## VO<sub>2</sub> (vanadium dioxide) [Pnma]
r²SCAN+U results
average spin moment per V atom including induced moments: 1 Bohr magnetons

## MoFeSbO<sub>6</sub> [P4<sub>2</sub>nm]
r²SCAN+U results
average spin moment per Fe atom including induced moments: 4 Bohr magnetons
average spin moment per Mo atom including induced moments: 1 Bohr magnetons

## WLi<sub>6</sub>KO<sub>6</sub> [R-3m]
r²SCAN+U results
average spin moment per W atom including induced moments: 1 Bohr magnetons

## CrTi2F9 [C2]
r²SCAN+U results
average spin moment per Cr atom including induced moments: 3 Bohr magnetons
average spin moment per Ti atom including induced moments: 1 Bohr magnetons

## LiMnInF6 [P42nm]
r²SCAN+U results
average spin moment per Mn atom including induced moments: 5 Bohr magnetons

## TiHg [P4/mmm]
r2SCAN results
average spin moment per Ti atom including induced moments: 1.2 Bohr magnetons

## Fe<sub>2</sub>Rb<sub>8</sub>O<sub>7</sub> [P2<sub>1</sub>/c]
r2SCAN results
average spin moment per Fe atom including induced moments: 4.87 Bohr magnetons

## Mn<sub>2</sub>WV<sub>3</sub> [P4/mmm]
r2SCAN results
remark: may be wrong, to judge by measurements
average spin moment per Mn atom including induced moments: 2.55 Bohr magnetons

## MnLuCsSe<sub>3</sub> [Cmcm]
r2SCAN results
average spin moment per Mn atom including induced moments: 4.89 Bohr magnetons

## Rb2Na(CO3)2 [R-3m]
r2SCAN results
average spin moment per O atom including induced moments: 0.17 Bohr magnetons

## CrMn<sub>7</sub>O<sub>16</sub> [P2/m]
r²SCAN+U results
average spin moment per Cr atom including induced moments: 2 Bohr magnetons

## VAgS<sub>2</sub> [P6<sub>3</sub>/mmc]
r2SCAN results
remark: With all its spins parallel, the crystal lies 24 meV per spin above this order in r2SCAN, which is far less than in the model. So its spins don't follow the model, and none of these values can be relied on
average spin moment per V atom including induced moments: 0.60 Bohr magnetons